Calculated properties

PtSe6Br2 in No. 2; HSE; computed smallest valence-to-conduction band gap at the same k-point 1.931 eV
nitrogen dioxide in No. 204; DD-RSH-CAM; computed smallest valence-to-conduction band gap at the same k-point 7.947 eV
AgIn4AlTe8 in P-42m; TPSS; computed smallest valence-to-conduction band gap at the same k-point 0.590 eV
beryllium oxide in No. 87; B3LYP; computed smallest valence-to-conduction band gap at the same k-point 8.719 eV [lab value: BeO (P63mc): band gap = 10.59 eV (ground-state structure, not zinc-blende)]